DFT results

With r2SCAN, we obtain for SnGeSTe in P4mm (remark: doubtful: the gap is so narrow that the bands may be inverted) an average electron effective mass of 0.21 mₑ.

Calculations on Ti2FeNiSn2 in P-4m2 (m/n superlattice, m = 2, n = 2) with LDA (remark: doubtful: it includes the strain energy of another functional's geometry) yield a formation energy from the elements of -0.4 eV atom⁻¹.

With HSE03, we obtain for vacancy-ordered double perovskite cesium hexachlorostannate(IV) a calculated band-gap energy of 3.7 eV. Experiment gives it a band gap of 3.9 eV (vacancy-ordered double perovskite).

Calculations on HgAlGaS4 in I-4 (m/n superlattice, m = 1, n = 1) with MACE-MPA-0 (machine-learned potential) yield a bulk modulus K of 40 GPa.

Calculations on CoPdSbAs in Pmm2 with WC (remark: doubtful: it includes the strain energy of another functional's geometry) yield a formation energy from the elements of -0.2 eV atom⁻¹.

Calculations on a 2D sheet of Sb2SeTe2 (parallel bilayer, Se-on-Sb stacking) with PET-OMat-S+D3(BJ) (machine-learned potential) yield an interlayer binding energy of the bilayer of 0.359 J/m2.

With r2SCAN, we obtain for Hf2TiSnC2O2 in Pm (1 + 1 superlattice) a crystallographic density D_x of 7.996 g/cm³, a ⟨d_NN⟩ of 2.105 Å, a unit-cell parameter a of 6.058 Å, a cell length b of 3.198 Å, a unit-cell parameter c of 6.335 Å and a cell angle beta (conventional cell) of 101.2 degrees.

Calculations on wurtzite MgSe in P63mc with LDA yield a harmonic average of the effective mass of holes over crystal directions of 0.471 mₑ.